Computed values

When interstitial H (charge 0; as H on metal; nearest metals Zn at 2.2 Å, In at 2.5 Å, In at 2.6 Å, In at 2.9 Å and Zn at 3.0 Å) in amorphous indium zinc oxide with an atomic In:Zn ratio of 1:2 is calculated with LAK on r²SCAN geometries (remark: not checked against measurements; a learned potential made the glass; the structure isn't a minimum in HSE06; this form is never the stable one in HSE06), the root-mean-square width of the entire electron spin resonance spectrum arising from indium, gallium and hydrogen hyperfine interactions is 25.7 mT, the second-moment width √M_2 of the full In, Ga and H ESR hyperfine envelope omitting the nucleus with the largest share of M_2 is 14.5 mT and the spin PR (fraction of the ~160-atom supercell) is 0.027. When an O vacancy holding two H (charge +1; as one H on metal and a hydroxyl; the missing O was bonded to 3 Ga; nearest metals Ga at 2.0 Å, Ga at 2.2 Å, Ga at 2.6 Å, Ga at 2.7 Å and Ga at 2.9 Å) in am-Ga2O3 is calculated with LAK on r²SCAN geometries (remark: not checked against measurements; a learned potential made the glass; this form is never the stable one in HSE06), the root-mean-square width of the entire electron spin resonance spectrum arising from indium, gallium and hydrogen hyperfine interactions is 118.2 mT, the second-moment width √M_2 of the full In, Ga and H ESR hyperfine envelope omitting the nucleus with the largest share of M_2 is 9.2 mT and the spin PR (fraction of the ~180-atom supercell) is 0.026. When an O vacancy (charge +1; the missing O was bonded to 2 Ga and 2 Zn; nearest metals Ga at 1.7 Å, Zn at 2.0 Å, Ga at 2.5 Å, Zn at 2.7 Å and Zn at 2.9 Å) in amorphous gallium zinc oxide with an atomic Ga:Zn ratio of 1:1 is calculated with r2SCAN (remark: not checked against measurements; a learned potential made the glass; this form is never the stable one in HSE06), the root-mean-square width of the entire electron spin resonance spectrum arising from indium, gallium and hydrogen hyperfine interactions is 74.2 mT, the second-moment width √M_2 of the full In, Ga and H ESR hyperfine envelope omitting the nucleus with the largest share of M_2 is 5.0 mT and the spin PR (fraction of the ~160-atom supercell) is 0.042. We ran HSE06 on r²SCAN geometries on interstitial H (charge 0; as H on metal; nearest metals Zn at 1.7 Å, In at 2.1 Å, In at 3.0 Å, In at 3.1 Å and In at 3.2 Å) in amorphous In-Zn oxide (In:Zn = 5:1) (remark: not checked against measurements; a learned potential made the glass; the structure isn't a minimum in HSE06; this form is never the stable one in HSE06) and found that its root-mean-square width of the entire electron spin resonance spectrum arising from indium, gallium and hydrogen hyperfine interactions is 28.3 mT, its second-moment width √M_2 of the full In, Ga and H ESR hyperfine envelope omitting the nucleus with the largest share of M_2 is 13.7 mT and its spin PR (fraction of the ~170-atom supercell) is 0.024. We ran HSE06 on r²SCAN geometries on interstitial H (charge 0; as H on metal; nearest metals Zn at 1.7 Å, Zn at 1.8 Å, Zn at 3.0 Å, Zn at 3.2 Å and Zn at 3.3 Å) in amorphous Ga-Zn oxide (Ga:Zn = 1:5) (remark: not checked against measurements; a learned potential made the glass; this form is never the stable one in HSE06) and found that its root-mean-square width of the entire electron spin resonance spectrum arising from indium, gallium and hydrogen hyperfine interactions is 13.2 mT, its second-moment width √M_2 of the full In, Ga and H ESR hyperfine envelope omitting the nucleus with the largest share of M_2 is 0.3 mT and its spin PR (fraction of the ~150-atom supercell) is 0.044. When an O vacancy (charge +1; the missing O was bonded to 2 In, 1 Ga and 1 Zn; nearest metals In at 2.0 Å, In at 2.0 Å, Ga at 2.2 Å, Zn at 2.5 Å and Zn at 3.6 Å) in a-In–Ga–Zn–O with cation ratio In:Ga:Zn = 1:3:2 is calculated with HSE06 on r²SCAN geometries (remark: not checked against measurements; a learned potential made the glass; this form is never the stable one in HSE06), the root-mean-square width of the entire electron spin resonance spectrum arising from indium, gallium and hydrogen hyperfine interactions is 427.0 mT, the second-moment width √M_2 of the full In, Ga and H ESR hyperfine envelope omitting the nucleus with the largest share of M_2 is 109.4 mT and the spin PR (fraction of the ~170-atom supercell) is 0.040. We ran HSE06 on r²SCAN geometries on an O vacancy holding one H (charge 0; as H on metal; the missing O was bonded to 1 In and 2 Ga; nearest metals Ga at 1.8 Å, Ga at 2.0 Å, In at 2.1 Å, Ga at 3.6 Å and Ga at 3.6 Å) in amorphous indium gallium oxide with an atomic In:Ga ratio of 1:5 (remark: not checked against measurements; a learned potential made the glass; it may ionize in a larger cell; this form is never the stable one in HSE06) and found that its root-mean-square width of the entire electron spin resonance spectrum arising from indium, gallium and hydrogen hyperfine interactions is 161.6 mT, its second-moment width √M_2 of the full In, Ga and H ESR hyperfine envelope omitting the nucleus with the largest share of M_2 is 23.1 mT and its spin PR (fraction of the ~180-atom supercell) is 0.020. When an O vacancy holding one H (charge 0; as H on metal; the missing O was bonded to 3 In and 1 Ga; nearest metals In at 1.6 Å, Ga at 2.2 Å, In at 2.3 Å, In at 3.3 Å and Ga at 3.6 Å) in amorphous In-Ga oxide (In:Ga = 1:1) is calculated with HSE06 on r²SCAN geometries (remark: not checked against measurements; a learned potential made the glass; this form is never the stable one in HSE06), the root-mean-square width of the entire electron spin resonance spectrum arising from indium, gallium and hydrogen hyperfine interactions is 358.3 mT, the second-moment width √M_2 of the full In, Ga and H ESR hyperfine envelope omitting the nucleus with the largest share of M_2 is 79.9 mT and the spin PR (fraction of the ~180-atom supercell) is 0.035.